First-principles data

the gas-phase ion-pair formation e⁻ + Hf(GeH3)(NMe2)3 → Hf(NMe2)3⁺ + GeH3⁻ + e⁻ by r²SCAN-D4//ωB97X-D3(BJ) (remark: not checked against measurements) → 0 K thermochemical limit for the reaction 6.70 eV
gas-phase dissociative ionization e⁻ + SeMe(NEt2) → Se(NEt2)⁺ + CH3 + 2 e⁻ by PBE0-D3(BJ)//ωB97X-D3(BJ) (remark: not checked against measurements) → 0 K thermochemical limit for the reaction 9.67 eV
gas-phase ion-pair formation e⁻ + VPhCl3 → VPhCl2⁺ (rearranged) + Cl⁻ + e⁻ by r²SCAN-D4//ωB97X-D3(BJ) (remark: not checked against measurements) → 0 K thermochemical limit for the reaction 7.72 eV
gas-phase dissociative electron attachment e⁻ + Mn(iPr-amd)2 → Mn(iPr-amd) + iPr-amd⁻, iPr-amd: N,N'-diisopropylacetamidinato by PBE0-D3(BJ)//ωB97X-D3(BJ) (remark: not checked against measurements) → 0 K thermochemical limit for the reaction 2.21 eV
the gas-phase dissociative electron attachment e⁻ + 1,2,4,5-C6H2F4 → C6H2F3⁻ (SMILES Fc1[c]cc(F)c(F)c1) + F, parent molecule: 1,2,4,5-tetrafluorobenzene by CCSD(T)//ωB97X-D3(BJ) (remark: not checked against measurements) → 0 K thermochemical limit for the reaction 3.07 eV
gas-phase dissociative ionization e⁻ + FeCpMe(CO)2 → FeMe(CO)2 + Cp⁺ + 2 e⁻ by PBE0-D3(BJ)//ωB97X-D3(BJ) (remark: not checked against measurements; the double hybrid and the other functionals disagree; a ground state's spin is unsure) → 0 K thermochemical limit for the reaction 11.58 eV
gas-phase ion-pair formation e⁻ + GaCl2(hfac) → GaCl(hfac)⁺ + Cl⁻ + e⁻, hfac: hexafluoroacetylacetonato by r²SCAN-D4//ωB97X-D3(BJ) (remark: not checked against measurements) → 0 K thermochemical limit for the reaction 8.15 eV
the gas-phase dissociative electron attachment e⁻ + Se(NEt2)(OH) → Se(NEt2)⁻ + OH by PBE0-D3(BJ)//ωB97X-D3(BJ) (remark: not checked against measurements) → 0 K thermochemical limit for the reaction 1.09 eV
gas-phase dissociative ionization e⁻ + SnMe2(NMe2) → SnMe(NMe2)⁺ + CH3 + 2 e⁻ by CCSD(T)//ωB97X-D3(BJ) (remark: not checked against measurements) → 0 K thermochemical limit for the reaction 8.79 eV
gas-phase ion-pair formation e⁻ + CrCp(CO)(NO) → CrCp(CO)⁺ + NO⁻ + e⁻ by ωB97M-V//ωB97X-D3(BJ) (remark: not checked against measurements; spin-contaminated) → 0 K thermochemical limit for the reaction 8.34 eV
the gas-phase dissociative electron attachment e⁻ + Co(CO)2(NO)(SMe2) → Co(CO)2(SMe2) + NO⁻ by r²SCAN-D4//ωB97X-D3(BJ) (remark: not checked against measurements) → 0 K thermochemical limit for the reaction 2.22 eV
gas-phase ion-pair formation e⁻ + Mg(OH)(acac) → Mg(acac)⁺ + OH⁻ + e⁻, acac: acetylacetonato by CCSD(T)//ωB97X-D3(BJ) (remark: not checked against measurements) → 0 K thermochemical limit for the reaction 9.11 eV
gas-phase dissociative electron attachment e⁻ + CuCp(OH2) → Cu(OH2) + Cp⁻ by CCSD(T)//ωB97X-D3(BJ) (remark: not checked against measurements) → 0 K thermochemical limit for the reaction 1.58 eV
gas-phase dissociative electron attachment e⁻ + YCp2(SH) → YCp2 + SH⁻ by r²SCAN-D4//ωB97X-D3(BJ) (remark: not checked against measurements) → 0 K thermochemical limit for the reaction 2.00 eV
gas-phase dissociative ionization e⁻ + SnH(OMe)3 → SnH(OMe)2 + OCH3⁺ (rearranged) + 2 e⁻ by CCSD(T)//ωB97X-D3(BJ) (remark: not checked against measurements) → 0 K thermochemical limit for the reaction 10.57 eV
gas-phase ion-pair formation e⁻ + Te(NEt2)(OH) → Te(OH)⁻ + NEt2⁺ (rearranged) + e⁻ by ωB97M-V//ωB97X-D3(BJ) (remark: not checked against measurements) → 0 K thermochemical limit for the reaction 5.24 eV